Computed values

- (010) ordered ThSi0.5Ge0.5 surface in No. 26, film thickness 5.9 Å: PBEsol work function 3.27 eV
- (100) B2CoW2 surface in No. 71, film thickness 6.3 Å: PBE work function 4.71 eV
- (010) ordered Mg1.5Zn0.5In surface in No. 189, film thickness 19.9 Å: PBE work function 3.65 eV
- Fe2P-type Pt2Ge in P-62m, (10-10) surface, 17.6 Å film: PBE work function 5.00 eV